Calculated properties

Calculations on the reaction La-O-H* + ZnEt2 → La-O-ZnEt* + C2H6 (next cycle's ligand exchange; following O-H* + LaCp3 → O-La(C5H5)2* + CpH and then O-La(C5H5)2* + H2O → O-La(C5H5)(OH)* + CpH and then O-La(C5H5)(OH)* + H2O → O-La(OH)2* + CpH; the grafted La is bonded to two O and two OH of the surface) on low-cristobalite SiO<sub>2</sub>(101) carrying 4.9 single (Q³) SiOH groups per 100 Å² (calculated in a cell of 1.63 square nanometers) with HSE06-D3(BJ)//r²SCAN+rVV10 (remark: not checked against measurements; the starting surface has a lower form) yield an E<sub>rxn</sub> (non-interacting reactants to non-interacting products) of -2.24 eV, an E(adsorbed products before desorption) − E(separated reactants) of -2.55 eV and a desorption energy of the gas-phase product of 0.31 eV. With rev-vdW-DF2, we obtain for scission of surface-bound CHC(O)CCO into surface-bound CHC(C)O and CO on Ir(100) (remark: not checked against measurements) a ΔE<sub>rxn</sub> (species adsorbed separately) of -0.79 eV. Calculations on the reaction Cu(P(CH3)3)(acac)* + H* → Cu(P(CH3)3)* + Hacac* on Al/Cu-terminated θ-CuAl2(101) (Hacac: acetylacetone (enol), acac: acetylacetonate) with RPBE//rev-vdW-DF2 (remark: this method puts whole depositions too far uphill) yield a ΔE<sub>rxn</sub> (species adsorbed separately) of 0.13 eV. With RPBE//r²SCAN+rVV10, we obtain for the etch step *Ga + *AsH2 + HBr(g) → *Ga-Br + AsH3(g) (HBr turning AsH2 into AsH3; once the site has reacted with 1 HBr) on fully OH- and H-capped GaAs(110), with one OH atop each uppermost Ga and one H atop each uppermost As (simulation cell with a 1.35 nm² cross-section parallel to the surface) (remark: not checked against measurements; the surface is metastable, as it has a lower form) an energy of the separated products relative to the separated reactants of -0.53 eV. With RPBE//rev-vdW-DF2, we obtain for HCHO(ads) → HCO(ads) + H(ads) on chd-precovered (1.9 nm⁻²) Ru(0001) (1.59 nm² cell, chd: 1,3-cyclohexadiene) (remark: not checked against measurements; an adsorbed state may be short-lived) a ΔE<sub>rxn</sub> (species adsorbed separately) of -0.48 eV. With rev-vdW-DF2, we obtain for scission of surface-bound CHOH into surface-bound CH and OH on the Al/Ru termination of RuAl(110) (remark: not checked against measurements) a ΔE<sub>rxn</sub> (species adsorbed separately) of -1.14 eV. Calculations on CH<sub>2</sub>NH* → CH<sub>2</sub>N* + H* over the clean Al-terminated D023-ZrAl<sub>3</sub>(110) surface with optB88-vdW//rev-vdW-DF2 (remark: not checked against measurements) yield a ΔE<sub>rxn</sub> (species adsorbed separately) of -0.48 eV. Calculations on the surface step SiCl<sub>2</sub>OC(CH<sub>3</sub>)(CHC(CH<sub>3</sub>)(O))* → acac* + SiCl<sub>2</sub>* on the Sc/Si-terminated ScSi(010) surface (axes c < a < b) (acac: acetylacetonate) with rev-vdW-DF2 (remark: not checked against measurements) yield a ΔE<sub>rxn</sub> (species adsorbed separately) of -0.57 eV. With r²SCAN+rVV10, we obtain for the reaction Ti-O + NH3 → Ti-NH2 + H-O of one molecule with one Ti-O bond in amorphous TiSi2O6 (at one 1.82 Å bond picked for a low transition state, with the attacked Ti bonded to 4 O, and the leaving O to 2 Ti at an angle of 131° to the bond) (remark: this method missed its lab check on reaction energies; a learned potential made the glass; other bonds change too; the search is unsure in glasses with a metal) a ΔE<sub>rxn</sub> (vs. free molecule + empty glass, negative = favourable) of -0.24 eV. Calculations on CH<sub>3</sub>CH<sub>2</sub>CH<sub>3</sub>_ads → CH<sub>3</sub>CH<sub>2</sub>CH<sub>2</sub>_ads + H_ads on aluminum-terminated Ni<sub>2</sub>Al<sub>3</sub>(10-11) with RPBE//rev-vdW-DF2 (remark: not checked against measurements) yield a ΔE<sub>rxn</sub> (species adsorbed separately) of -0.28 eV. Calculations on the reaction HfCp2* + H* → Hf(Cp)* + CpH* on Hf/N-terminated HfN(100) with rev-vdW-DF2 (remark: this method puts whole depositions too far uphill) yield a ΔE<sub>rxn</sub> (species adsorbed separately) of 0.89 eV. Calculations on the reaction P-O + H2S → P-SH + H-O of one molecule with one P-O bond in Si<sub>32</sub>P<sub>4</sub>O<sub>74</sub> supercell representing PSG with Si/P = 8 (one representative 1.55 Å P–O bond in a 152° P–O–Si linkage, with 4 O ligands on the attacked P and 1 P and 1 Si on the leaving O) with r²SCAN on r²SCAN+rVV10 geometries (remark: the same calculation in r2SCAN+rVV10 missed its lab check on reaction energies; the glass is a bond-switching model) yield a ΔE<sub>rxn</sub> (vs. free molecule + empty glass, negative = favourable) of 1.08 eV. With RPBE//rev-vdW-DF2, we obtain for the reaction CH3C(CH)OH* → CH3C(CH)O* + H* on Al/Cu-terminated η2-CuAl(001) (axes b < c < a) (remark: not checked against measurements) a ΔE<sub>rxn</sub> (species adsorbed separately) of -0.98 eV. With optB88-vdW//rev-vdW-DF2, we obtain for the surface reaction SiH<sub>3</sub>Cl(ads) → SiH<sub>3</sub>(ads) + Cl(ads) on Ni/Si-terminated NiSi(111) initially covered with PF<sub>3</sub> at 2.6 per nm² (1.16 nm² of surface per periodic cell) (remark: not checked against measurements; an adsorbed state may be short-lived) a ΔE<sub>rxn</sub> (species adsorbed separately) of -1.39 eV. With r²SCAN+rVV10//rev-vdW-DF2, we obtain for H abstraction from BH<sub>3</sub>* forming BH<sub>2</sub>* and H* on Rh(111) functionalized with 1.9 acac per nm² (1.57 nm² cell, acac: acetylacetonate) (remark: not checked against measurements; the slab's lower magnetic state isn't used) a ΔE<sub>rxn</sub> (species adsorbed separately) of -0.12 eV. With ωB97M-V//r²SCAN+rVV10, we obtain for the ligand transfer F* + SnCl4 → Cl* + SnFCl3, which hands Cl to a top Zr atom (originally bonded to 5 F and 3 O) on fluorinated (-111) facet of m-ZrO<sub>2</sub> carrying 18.0 F per square nanometre (simulation cell with a 1.33 nm² cross-section parallel to the surface) (remark: not checked against measurements; the ligand ends on another atom; the starting site has a lower form; the surface is metastable, as it has a lower form) a ΔE<sub>rxn</sub> from the most strongly bound state found to the separated products of 1.40 eV.